{"formula": "Fe₃Ir₈", "case": "(100)-oriented slab, about 8 Å thick ({510} on the underlying cubic axes), with Pt for the outermost Ir", "xc": "r2SCAN", "remark": "doubtful", "work function φ [eV]": 5.05}
{"formula": "Nb₂Pt₃(001) slab", "sg": "Immm", "case": "7.1 Å film", "xc": "rev-vdW-DF2", "work function φ [eV]": 5.62}
{"formula": "CaY₅Se₆(010) slab", "sg": "C2/m", "case": "18.1 Å film", "xc": "BEEF-vdW", "work function φ [eV]": 3.16}
{"formula": "Y₃Ru₂Ni(101) slab", "sg": "P4/mmm", "case": "9.6 Å film", "xc": "r2SCAN+rVV10", "work function φ [eV]": 3.23}
{"formula": "Pt₃Al₂(0001) slab", "sg": "P6₃/mmc", "case": "19.4 Å film", "xc": "r2SCAN+SOC", "work function φ [eV]": 4.84}
{"formula": "HfTi₂Ga₂(100) slab", "sg": "P4/mbm", "case": "7.2 Å film", "xc": "SG4", "work function φ [eV]": 3.90}
{"formula": "Ca₂LaAg₂Ge₂", "case": "(112̄0)-oriented slab, about 11 Å thick (on the ordered crystal's own axes)", "xc": "vdW-DF-cx", "work function φ [eV]": 2.85}
{"formula": "Te(311) slab", "sg": "Pm3̄m", "case": "10.5 Å film", "xc": "HSE06", "work function φ [eV]": 5.01, "measured": "Te (P3121): work function 4.7 eV (polycrystal, preferred literature value)"}
{"formula": "La3RhAu", "sg": "Cmcm", "case": "(110) surface, 11.7 Å film", "xc": "r2SCAN", "work function φ [eV]": 2.82}
{"formula": "PdSnSe₂", "case": "(112̄0)-oriented slab, about 8 Å thick (on the ordered crystal's own axes), with Pb for the outermost Sn", "xc": "HSE06", "work function φ [eV]": 4.29}
{"formula": "SrCa5Zn4", "sg": "P4/mmm", "case": "(110) surface, 10.4 Å film", "xc": "HSE06", "work function φ [eV]": 2.96}
{"formula": "Nb₅VW₄(110) slab", "sg": "P4/mmm", "case": "9.0 Å film", "xc": "r2SCAN", "work function φ [eV]": 4.65}
{"formula": "VGe₂(100) slab", "sg": "I4/mmm", "case": "8.1 Å film", "xc": "r2SCAN", "remark": "doubtful", "work function φ [eV]": 4.58}
{"formula": "NbRuNiAl(110) slab", "sg": "F4̄3m", "case": "10.7 Å film", "xc": "PBEsol", "work function φ [eV]": 4.46}
{"formula": "TaPt", "sg": "P4/mmm", "case": "(101) surface, 13.8 Å film", "xc": "PBEsol", "work function φ [eV]": 4.93}
{"formula": "Ti6CuTe2", "sg": "P-62m", "case": "(10-10) surface, 6.1 Å film", "xc": "HSE06", "work function φ [eV]": 3.68}
{"formula": "HfZn2Ga2", "sg": "Cmcm", "case": "(110) surface, 7.6 Å film", "xc": "HSE06", "remark": "doubtful", "work function φ [eV]": 3.92}
{"formula": "Ru2Co", "sg": "P-3m1", "case": "(0001) surface, 6.3 Å film", "xc": "MS-B86bl", "work function φ [eV]": 5.11}
{"formula": "NdN(110) slab", "sg": "Fm3̄m", "case": "5.3 Å film", "xc": "PBEsol", "work function φ [eV]": 2.03}
{"formula": "MoCr3Rh4", "sg": "I4/mmm", "case": "(100) surface, 7.5 Å film", "xc": "r2SCAN", "remark": "not the ground state; doubtful", "work function φ [eV]": 4.61}
{"formula": "LaCo4B4", "sg": "P42/n", "case": "(001) surface, 5.6 Å film", "xc": "HISS", "work function φ [eV]": 3.84}
{"formula": "WMo₄S₄Se₆", "case": "arsenic-on-sulfur substitution (As_S) (site 4 of 4) in a sheet, 25% As", "xc": "WC", "remark": "doubtful", "work function φ [eV]": 5.65}
{"formula": "La6Co2N", "sg": "C2/m", "case": "(010) surface, 3.8 Å film", "xc": "r2SCAN", "work function φ [eV]": 2.26}
{"formula": "BaCaZn", "case": "(110)-oriented slab, about 11 Å thick, with Sr for the outermost Ba", "xc": "r2SCAN", "work function φ [eV]": 2.78}